{"formula": "Al₂B₃P₄As", "sg": "No. 160", "case": "(11-20) surface plane, 5.2 Å thin film", "xc": "MACE-MPA-0 (machine-learned potential)", "surface energy [J/m2]": 0.6}
{"formula": "CaBiO₂I", "sg": "No. 107", "case": "(1 0 0) surface plane, 4.0 Å thin film", "xc": "r2SCAN meta-GGA", "surface energy [J/m2]": 0.5}